a free-standing (210) film of 3 cation layers cut from antipolar orthorhombic (Pbca) ZrO2, indexed on a 10.1 × 5.3 × 5.1 Å cell, bare; LDA on r2SCAN+rVV10 geometries (remark: not checked against measurements); E_rel of the parent crystal (reference: bulk monoclinic P21/c): 26.4 meV per cation
the aqueous equilibrium [Ni(H2O)6]²⁺ + C3H2O4²⁻ ⇌ [Ni(C3H2O4)(H2O)4] + 2 H2O, ligand, in any protonation state: malonate; r2SCAN-D4/SMD//B3LYP-D4 with no outer waters (remark: the same calculation in ωB97M-V/SMD missed its lab check; the method's mean absolute error on like measurements is 8.8 log units); base-10 logarithm of the binding constant K at 25 °C: 15.5